formula, symmetry, functional, mixing energy relative to CsMgAgS2 and CsZnAgS2 in the Cmme structure [meV per atom]
ordered CsMg0.5Zn0.5AgS2, "C222, orthorhombic", r²SCAN-L, -2.508